At the ωB97M-V/SMD//B3LYP-D4 level, the intermediate in the aqueous cleavage of the Ge-O bond of Ge(OH)3-OSiH3 (a cluster model of SiGe's oxide) by HF2⁻ (4 further explicit waters, etchant at 1 mol/L, associative path; at this point: adduct) shows a Ge-O Wiberg bond order (bond to the leaving group) of 0.55, an intrinsic atomic orbital charge on the central Ge of 1.75 e, an intrinsic atomic orbital charge on the leaving O of -1.00 e and a Ge-F Wiberg bond order (new bond) of 0.44.